Relaxed structures from a DFT study of C on O's site next to Y on Al's site in Al2O3 (R-3c)

They can include metastable forms and reference structures, such as a clean host or a free molecule. Learned potentials proposed many of the starting structures, and made any amorphous part.

A periodic cell (Al75CO113Y, net moment 2 μB), relaxed in r2SCAN:
190
Lattice="4.7594 10.9914 -4.332 7.1392 -9.6175 -4.332 -11.8986 -1.3739 -4.332" pbc="T T T"
O -0.712 -1.457 -11.923
O 1.656 0.108 -11.913
O -0.933 1.38 -11.918
Al -0.002 0.021 -11.073
Al -2.282 -3.954 -11.015
Al 0.052 -2.709 -10.579
Al -2.389 1.386 -10.595
Al 2.403 1.363 -10.583
O -4.034 1.265 -9.754
O 0.74 1.281 -9.772
O -1.662 2.86 -9.753
O 3.11 2.861 -9.764
O 0.925 4.119 -9.768
O -1.455 -5.068 -9.652
O -3.825 -4.091 -9.702
O 0.979 -4.078 -9.724
O 3.134 -2.848 -9.735
O -1.622 -2.722 -9.748
O 5.495 -1.268 -9.746
O -4.033 -1.249 -9.742
O 0.75 -1.233 -9.742
O -1.449 0.036 -9.746
O 3.309 -0.006 -9.735
O 5.493 1.256 -9.741
O -3.846 4.121 -9.747
O -1.662 5.385 -9.743
Al -4.831 -5.44 -8.882
Al 0.098 -5.447 -8.855
Al 2.394 -1.366 -8.895
Al 7.148 -1.378 -8.902
Al -2.378 -1.314 -8.899
Al -4.767 2.747 -8.914
Al 4.76 2.742 -8.91
Al -0.007 2.751 -8.925
Al -2.379 6.862 -8.906
Al -4.828 -8.235 -8.43
Al -2.336 -4.062 -8.371
Al 2.405 -4.091 -8.417
Al -4.76 -0.008 -8.433
Al 0.011 0.007 -8.423
Al 4.766 -0.002 -8.416
Al 9.529 0.018 -8.429
Al -2.391 4.118 -8.427
Al 2.379 4.114 -8.427
Al -4.743 8.222 -8.421
O -3.101 -8.324 -7.658
O -0.75 -6.767 -7.644
O -3.28 -5.516 -7.64
O 1.472 -5.485 -7.57
O -5.501 -4.23 -7.574
O 4.026 -4.231 -7.576
O -3.097 -2.617 -7.563
O 1.661 -2.622 -7.569
O 6.402 -2.637 -7.592
O -5.674 -1.388 -7.592
O -0.912 -1.352 -7.565
O 3.842 -1.37 -7.572
O 8.596 -1.309 -7.566
O -3.111 -0.104 -7.584
O 1.657 -0.107 -7.586
O 6.406 -0.109 -7.577
O -5.472 1.477 -7.594
O -0.734 1.485 -7.595
O 4.029 1.484 -7.59
O 8.785 1.495 -7.586
O -3.307 2.747 -7.586
O 1.455 2.736 -7.609
O 6.211 2.747 -7.588
O -5.491 4.011 -7.581
O -0.738 4.002 -7.615
O 4.026 4.007 -7.59
O 8.773 4.013 -7.579
O -3.11 5.602 -7.58
O 1.652 5.6 -7.601
O -7.797 5.662 -7.571
O -5.65 6.886 -7.568
O -0.922 6.858 -7.594
O -3.097 8.124 -7.578
O -0.91 -9.649 -7.538
O -5.52 -6.748 -7.545
O -0.697 -4.199 -7.5
Al -7.098 1.322 -6.774
Al 2.378 1.373 -6.75
Al 0.002 5.476 -6.781
Al -7.162 -6.868 -6.732
Al -2.376 -6.873 -6.738
Al 2.372 -6.881 -6.735
Al -4.754 -2.747 -6.735
Al 0.018 -2.718 -6.71
Al 4.759 -2.744 -6.736
Al -2.387 1.375 -6.746
Al 7.135 1.376 -6.743
Al -4.75 5.493 -6.737
Al 4.757 5.489 -6.739
Al -2.365 9.598 -6.723
Al 2.376 -9.63 -6.258
Al -4.778 -5.509 -6.251
Al 4.739 -5.501 -6.257
Al -7.128 -1.39 -6.254
Al 2.383 -1.369 -6.251
Al 7.144 -1.371 -6.255
Al -4.767 2.745 -6.265
Al -0.014 2.722 -6.285
Al 4.757 2.747 -6.262
Al -2.375 6.868 -6.262
Al 7.128 6.867 -6.252
Al 0 -5.468 -6.231
Al -2.37 -1.377 -6.249
Al 2.373 6.861 -6.25
Y -9.489 2.789 -5.919
O 0.697 4.205 -5.493
O 0.7 6.767 -5.461
O 3.08 -8.141 -5.415
O 0.904 -6.868 -5.428
O 5.597 -6.923 -5.44
O -1.652 -5.612 -5.424
O 3.093 -5.61 -5.415
O 7.548 -5.598 -5.399
O -8.79 -4.029 -5.409
O -4.023 -4.028 -5.432
O 0.739 -4.003 -5.387
O 5.443 -3.992 -5.411
O -6.208 -2.761 -5.416
O -1.452 -2.741 -5.396
O 3.287 -2.739 -5.406
O -8.781 -1.535 -5.407
O -4.013 -1.506 -5.41
O 0.733 -1.483 -5.407
O 5.489 -1.485 -5.415
O -6.321 0.064 -5.437
O -1.658 0.108 -5.417
O 3.109 0.105 -5.417
O -8.436 1.091 -5.389
O 0.91 1.348 -5.445
O -3.84 1.37 -5.421
O 5.677 1.375 -5.42
O -6.43 2.636 -5.424
O -1.662 2.624 -5.431
O 3.098 2.616 -5.44
O -4.039 4.228 -5.419
O 5.496 4.234 -5.439
O -1.485 5.476 -5.438
O 3.291 5.483 -5.418
O 5.483 6.758 -5.414
O 3.106 8.348 -5.408
O 0.924 9.617 -5.418
Al 4.723 -8.26 -4.581
Al -2.377 -4.124 -4.572
Al 2.379 -4.121 -4.564
Al -9.525 -0.083 -4.551
Al -4.727 -0.023 -4.577
Al -0.009 -0.005 -4.578
Al 4.76 -0.002 -4.578
Al -2.407 4.095 -4.584
Al 2.335 4.067 -4.603
Al 4.765 8.249 -4.569
Al -0.084 5.461 -4.172
Al 2.37 -6.867 -4.089
Al -4.757 -2.758 -4.089
Al -0.001 -2.753 -4.073
Al 4.731 -2.74 -4.089
Al -7.108 1.313 -4.088
Al -2.393 1.366 -4.1
Al 2.368 1.352 -4.103
Al 4.747 5.496 -4.091
O -3.108 -2.868 -3.253
O -3.301 -0.009 -3.252
O -0.75 1.241 -3.262
O 4.038 1.235 -3.269
O -3.138 2.848 -3.265
O 1.578 2.814 -3.32
O -0.977 4.097 -3.284
O 3.892 4.074 -3.317
C 1.666 5.576 -3.314
O 1.644 -5.386 -3.25
O -0.925 -4.13 -3.245
O 3.825 -4.121 -3.246
O 1.647 -2.86 -3.235
O -5.48 -1.277 -3.242
O -0.731 -1.27 -3.242
O 4.027 -1.269 -3.243
O 1.453 -0.01 -3.248
O -5.484 1.251 -3.248
Al -2.382 -1.385 -2.407
Al 2.378 -1.381 -2.402
Al -0.058 2.731 -2.448
Al -0.003 -0.004 -1.927
O 0.923 -1.373 -1.08
O -1.655 -0.117 -1.085
O 0.73 1.499 -1.097

A periodic cell (Al75CO113Y, charge -1, net moment 1 μB), relaxed in r2SCAN:
190
Lattice="4.7594 10.9914 -4.332 7.1392 -9.6175 -4.332 -11.8986 -1.3739 -4.332" pbc="T T T"
O -0.715 -1.459 -11.926
O 1.656 0.107 -11.914
O -0.933 1.377 -11.915
Al -0.001 0.013 -11.075
Al 0.025 -2.728 -10.582
Al -2.385 1.384 -10.596
Al 2.396 1.37 -10.588
O -1.643 -2.739 -9.764
O -4.028 1.264 -9.754
O 0.735 1.274 -9.768
O -1.66 2.858 -9.752
O 3.11 2.862 -9.762
O 0.924 4.119 -9.764
O -3.841 -4.08 -9.689
O 0.976 -4.085 -9.726
O 3.132 -2.846 -9.736
O 5.487 -1.256 -9.749
O -4.038 -1.247 -9.743
O 0.74 -1.244 -9.746
O -1.452 0.029 -9.748
O 3.301 -0.002 -9.738
O 5.489 1.262 -9.744
O -3.839 4.121 -9.746
O -1.66 5.386 -9.742
O -1.465 -5.089 -9.644
Al -4.816 -5.451 -8.887
Al 0.087 -5.456 -8.857
Al 2.386 -1.366 -8.9
Al 7.143 -1.369 -8.905
Al -2.38 -1.328 -8.907
Al -4.761 2.744 -8.91
Al 4.758 2.746 -8.906
Al -0.006 2.752 -8.92
Al -2.377 6.862 -8.9
Al -4.817 -8.239 -8.425
Al -2.343 -4.066 -8.396
Al 2.404 -4.095 -8.419
Al -4.753 -0.012 -8.432
Al 0.006 0.006 -8.426
Al 4.76 0.003 -8.416
Al 9.526 0.019 -8.428
Al -2.385 4.121 -8.424
Al 2.378 4.118 -8.426
Al -4.746 8.226 -8.42
O -3.103 -8.339 -7.63
O -0.735 -6.763 -7.615
O -3.288 -5.508 -7.621
O 1.472 -5.482 -7.569
O -5.503 -4.233 -7.569
O 4.02 -4.227 -7.571
O -3.096 -2.618 -7.564
O 1.657 -2.624 -7.572
O 6.357 -2.588 -7.59
O -5.67 -1.392 -7.59
O -0.911 -1.357 -7.571
O 3.829 -1.362 -7.573
O 8.579 -1.289 -7.572
O -3.104 -0.108 -7.586
O 1.651 -0.108 -7.589
O 6.397 -0.089 -7.578
O -5.44 1.465 -7.582
O -0.736 1.484 -7.596
O 4.026 1.486 -7.588
O 8.785 1.499 -7.587
O -3.298 2.749 -7.583
O 1.455 2.733 -7.618
O 6.212 2.748 -7.59
O -5.481 4.009 -7.582
O -0.74 4.005 -7.614
O 4.03 4.006 -7.597
O 8.774 4.014 -7.578
O -3.109 5.603 -7.577
O 1.653 5.604 -7.6
O -7.798 5.657 -7.578
O -5.651 6.886 -7.568
O -0.926 6.856 -7.592
O -3.099 8.126 -7.578
O -0.909 -9.646 -7.541
O -5.52 -6.753 -7.541
O -0.701 -4.199 -7.504
Al -7.076 1.303 -6.765
Al -7.158 -6.868 -6.729
Al -2.376 -6.87 -6.744
Al 2.371 -6.878 -6.736
Al -4.751 -2.751 -6.735
Al 0.014 -2.724 -6.714
Al 4.745 -2.735 -6.734
Al 9.558 -2.629 -6.747
Al -2.383 1.374 -6.744
Al 2.374 1.378 -6.749
Al 7.133 1.381 -6.743
Al -4.752 5.495 -6.738
Al 0.004 5.476 -6.746
Al 4.76 5.492 -6.74
Al -2.37 9.602 -6.725
Al 2.372 -9.625 -6.259
Al -4.773 -5.508 -6.253
Al 4.744 -5.501 -6.257
Al -7.131 -1.396 -6.253
Al -2.371 -1.379 -6.255
Al 2.377 -1.366 -6.255
Al 7.133 -1.371 -6.257
Al -4.759 2.748 -6.26
Al -0.01 2.727 -6.28
Al 4.75 2.754 -6.252
Al -2.37 6.869 -6.255
Al 7.132 6.866 -6.251
Al -0.004 -5.473 -6.236
Al 2.375 6.854 -6.243
Y -9.496 2.82 -6.081
O 0.905 1.335 -5.46
O 0.697 4.2 -5.511
O 5.522 4.233 -5.457
O 3.332 5.481 -5.456
O 0.694 6.795 -5.484
O 3.082 -8.14 -5.415
O 0.909 -6.866 -5.425
O 5.596 -6.925 -5.437
O -1.653 -5.609 -5.42
O 3.097 -5.609 -5.414
O 7.572 -5.621 -5.375
O -8.787 -4.028 -5.409
O -4.024 -4.025 -5.427
O 0.739 -4.005 -5.392
O 5.447 -3.991 -5.409
O -6.209 -2.762 -5.413
O -1.453 -2.74 -5.4
O 3.285 -2.738 -5.407
O -8.784 -1.531 -5.407
O -4.013 -1.505 -5.412
O 0.73 -1.486 -5.41
O 5.48 -1.479 -5.407
O -6.323 0.059 -5.436
O -1.658 0.105 -5.419
O 3.108 0.103 -5.417
O -8.439 1.122 -5.385
O -3.834 1.369 -5.418
O 5.676 1.381 -5.413
O -6.406 2.634 -5.405
O -1.66 2.624 -5.427
O 3.091 2.619 -5.44
O -4.028 4.232 -5.416
O -1.475 5.491 -5.416
O 5.497 6.761 -5.416
O 3.105 8.348 -5.409
O 0.921 9.625 -5.423
Al 4.725 -8.259 -4.58
Al -2.376 -4.122 -4.568
Al 2.379 -4.122 -4.565
Al -9.521 -0.063 -4.559
Al -4.729 -0.023 -4.575
Al -0.01 -0.005 -4.578
Al 4.76 0 -4.573
Al -2.388 4.107 -4.579
Al 2.328 4.103 -4.58
Al 4.767 8.239 -4.568
Al 2.37 -6.867 -4.089
Al -4.757 -2.762 -4.086
Al 0 -2.752 -4.077
Al 4.738 -2.743 -4.088
Al -7.116 1.327 -4.089
Al 2.371 1.347 -4.108
Al -2.394 1.369 -4.099
Al -0.052 5.511 -4.09
Al 4.742 5.476 -4.092
C 1.689 5.509 -3.369
O 1.649 -5.383 -3.255
O -0.92 -4.124 -3.254
O -3.104 -2.862 -3.26
O -3.302 -0.008 -3.253
O 1.452 -0.024 -3.253
O -0.756 1.234 -3.259
O 4.042 1.217 -3.263
O 1.558 2.749 -3.329
O -3.141 2.848 -3.264
O 4.001 4.001 -3.343
O -0.986 4.097 -3.268
O 3.827 -4.122 -3.246
O 1.649 -2.861 -3.239
O -5.481 -1.277 -3.243
O -0.733 -1.272 -3.243
O 4.028 -1.278 -3.239
O -5.485 1.25 -3.246
Al -2.384 -1.386 -2.407
Al 2.378 -1.384 -2.401
Al -0.056 2.725 -2.442
Al -0.002 -0.009 -1.927
O 0.923 -1.379 -1.081
O -1.656 -0.118 -1.086
O 0.723 1.483 -1.087
